[optB88-vdW] CaLaPt2Si4 (Amm2): formation energy per atom = -0.88 eV per atom
[LDA] Ta2TiO6 (C2/m), C2/m ordering, 67% unlike pairs (remark: doubtful: it includes the strain energy of another functional's geometry): formation energy per atom = -3.31 eV per atom
[HSE06] MnFe4Co2Pd (I4/mmm) (remark: doubtful: it includes the strain energy of another functional's geometry): formation energy per atom = -0.11 eV per atom
[LDA] C8H9IN2O3 (P-1) (remark: doubtful: it includes the strain energy of another functional's geometry): formation energy per atom = -0.47 eV per atom
[OFR2] Bi2Se (P-3m1) (remark: doubtful: it includes the strain energy of another functional's geometry): formation energy per atom = -0.22 eV per atom
[RPA@r2SCAN] Al2NP (Pmn2_1): formation energy per atom = -0.93 eV per atom
[r2SCAN+D3(BJ)] NbSBr2 (C2): formation energy per atom = -1.15 eV per atom
[PBEsol] LaNiBi2 (P4/nmm): formation energy per atom = -0.59 eV per atom